{"compound": "hexagonal KZnAs", "space_group": "P-6m2", "method": "r2SCAN", "net magnetic moment [μB per atom]": 0.00}
{"compound": "monoclinic Hf7O10F8", "space_group": "P21/m", "method": "HSE06", "net magnetic moment [μB per atom]": 0.00}
{"compound": "trigonal Sr2C6P", "space_group": "P-3m1", "method": "r2SCAN+rVV10", "net magnetic moment [μB per atom]": 0.00}
{"compound": "rhombohedral BeTiO3", "space_group": "R3c", "method": "r2SCAN", "net magnetic moment [μB per atom]": 0.00}
{"compound": "monoclinic Sb2BrClF4", "space_group": "Pm", "method": "r2SCAN", "net magnetic moment [μB per atom]": 0.00}
{"compound": "orthorhombic NaPdH", "space_group": "Cmcm", "method": "r2SCAN", "net magnetic moment [μB per atom]": 0.00}
{"compound": "rhombohedral GaRhO3", "space_group": "R3c", "method": "r2SCAN", "net magnetic moment [μB per atom]": 0.00}
{"compound": "half-Heusler MgPtSn", "method": "PBEsol", "net magnetic moment [μB per atom]": 0.00}